Simulation summary

We ran LAK on r²SCAN geometries on an O atom (bonded to 1 In and 2 Ga; 2.73 Å from the defect) at an O vacancy holding one H (charge +1; as H on metal; the missing O was bonded to 1 In, 1 Ga and 1 Zn; nearest metals Ga at 1.8 Å, Zn at 1.9 Å, In at 2.2 Å, Zn at 3.2 Å and Ga at 3.2 Å) in InGaZnO<sub>4</sub> (amorphous, quench rate = 270 K/ps) (remark: such values missed their lab check; a learned potential made the glass) and found that its quadrupole coupling C_Q of ¹⁷O is 4.88 MHz.